Computed values

r2SCAN predicts that the (010) surface of beta-ZrSi [Cmcm] (remark: on (010), next to Si and Zr) has a dissociative adsorption barrier of gas-phase N2 (r2SCAN) of 0.05 eV and an E_ads(dissociated N2, adjacent fragments, r2SCAN) of -2.19 eV.

r2SCAN predicts that orthorhombic YNi4Si(110) surface [Cmmm, No. 65] (remark: on the YNi side of (110), with the saddle 0.44 eV below the gas) has a dissociative adsorption barrier of gas-phase N2 (r2SCAN) of 0.00 eV.

r2SCAN gives the (111) surface of HfNi12Zn3 [Im-3m] (remark: on (111), next to Hf and Ni) a dissociative adsorption barrier of gas-phase N2 (r2SCAN) of 0.95 eV, a r²SCAN barrier height ΔE‡ for dissociating adsorbed N2 of 1.82 eV, a transition-state energy ETS for dissociative adsorption of N2 (r²SCAN) of 0.95 eV and an E_ads(dissociated N2, adjacent fragments, r2SCAN) of -0.51 eV.

r2SCAN gives orthorhombic Nd2Ni2In(010) surface [Cmmm, No. 65] (remark: on the Nd side of (010), with the saddle 0.13 eV below the gas) a dissociative adsorption barrier of gas-phase N2 (r2SCAN) of 0.00 eV.

r2SCAN predicts that tetragonal LuCoSi(001) surface [P4/nmm, No. 129] (remark: on (001)) has a dissociative adsorption barrier of gas-phase N2 (r2SCAN) of 0.00 eV.

r2SCAN predicts that the (010) surface of Sr5In [Cmcm] (remark: on (010), with the saddle 1.28 eV below the gas) has a dissociative adsorption barrier of gas-phase N2 (r2SCAN) of 0.00 eV.

r2SCAN predicts that monoclinic LuThSi2(001) surface [C2/c, No. 15] (remark: on (001)) has a dissociative adsorption barrier of gas-phase N2 (r2SCAN) of 0.00 eV.

r2SCAN predicts that CrB-type calcium monosilicide(010) surface [Cmcm, No. 63] (remark: on (010), next to Ca and Si) has a dissociative adsorption barrier of gas-phase N2 (r2SCAN) of 1.02 eV and an E_ads(dissociated N2, adjacent fragments, r2SCAN) of -1.91 eV.

r2SCAN gives tetragonal Ba2EuZn2(001) surface [I4/mmm, No. 139] (remark: on (001), with the saddle 0.34 eV below the gas) a dissociative adsorption barrier of gas-phase N2 (r2SCAN) of 0.00 eV.